[TASK] SnSr₃BaS₅ (P1, triclinic): calculated offset of the lowest direct gap above the band gap from the TASK meta-GGA = 0.17 eV
[TASK] Hf2ZrN4 (Cmcm): calculated offset of the lowest direct gap above the band gap from the TASK meta-GGA = 0.25 eV
[TASK] As₂Se₃ (R3̄m, rhombohedral): calculated offset of the lowest direct gap above the band gap from the TASK meta-GGA = 0.04 eV
[TASK] Y4C3 (I-43d): calculated offset of the lowest direct gap above the band gap from the TASK meta-GGA = 0.00 eV
[TASK] CaLu2O4 (Pnma): calculated offset of the lowest direct gap above the band gap from the TASK meta-GGA = 0.00 eV
[TASK] BeMgSe₂ (P3m1, trigonal): calculated offset of the lowest direct gap above the band gap from the TASK meta-GGA = 0.30 eV
[TASK] Ge₂As₂Se₅ (P3̄m1, trigonal): calculated offset of the lowest direct gap above the band gap from the TASK meta-GGA = 0.01 eV
[TASK] ZnCdSiTe₂Se₂ (C2, monoclinic): calculated offset of the lowest direct gap above the band gap from the TASK meta-GGA = 0.00 eV